Calculated properties

compound	space group	case	functional	result
(001)-oriented BaIrIn$_4$ surface	Pmma	Ba-terminated, with 2 In beneath	r2SCAN meta-GGA	WF 2.73 eV
(10-1)-oriented LuTa$_3$O$_9$ surface	P2$_1$/m	terminated by 2 O, with Lu and O beneath, from the bulk band edges	HSE06 hybrid DFT	ionization potential 7.24 eV
wolframite-type MnMoO4	P2/c	Mn and Mo on each other's sites, charge: 0	r²SCAN+U	antisite pair formation energy (nearby sites) 2.39 eV
rutile magnesium fluoride	P4$_2$/mnm	neutral Mg-site vacancy, Mg-rich regime	r2SCAN meta-GGA	formation energy before relaxation 14.62 eV; change in total magnetization 2 μB
Pb$_{0.745}$Sr$_{0.255}$S	Fm-3m	substitutionally disordered alloy	r²SCAN+rVV10	ΔH$_{mix}$ 2.7 meV per atom; Ω (regular solution model) 0.029 eV per shared site; density ρ 6.53 g/cm3; volume expansion relative to Vegard's rule 0.3 %
rhombohedral Bi2Se3	R-3m	neutral Se vacancy, site 6c at 0 0 0.21, Se-rich	r²SCAN+rVV10	formation energy E$_f$ 1.91 eV
magnesium germanium nitride	I-42d	Ge-on-Mg antisite, chemical potential limit: equilibrium with host decomposition phases	r²SCAN with HSE06 band edges	ΔE$_f$(q = +2) with the Fermi energy at the VBM -2.34 eV; ΔE$_f$(q = 0) with the Fermi energy at the VBM 4.25 eV; ΔE$_f$(q = -1) with the Fermi energy at the VBM 8.56 eV
(2-21)-oriented sodium orthostannate surface	P-1	terminated by NaO (out of Na$_4$SnO$_4$), with Na$_3$SnO$_3$ (out of Na$_4$SnO$_4$) and Na$_4$SnO$_4$ beneath, from the bulk band edges	r2SCAN meta-GGA	ionization potential 5.04 eV